DFT results

Task: estimate the PBEsol ΔSCF on r2SCAN+rVV10 geometries result for a surface Ir atom (bonded to 9 Ir, and to C and Mo of the adsorbate; 1.0 Å below the adsorbate-free surface's top heavy atom; one of 3 alike) beside reacted Mo(CO)6 (split into C5MoO5 (on Ir and O) and CO (on Ir)) on Ir(111) slab with a p(2×2) array of O adatoms in threefold fcc positions (¼ monolayer) (coverage 0.98 per nm²) (remark: its lab check passed, but had no case like this; other products may be lower).
Answer: Fermi-referenced Ir 4f7/2 XPS binding energy calibrated to a single measured peak 60.68 eV and Ir 4f7/2 core-level shift with respect to the substrate line -0.13 eV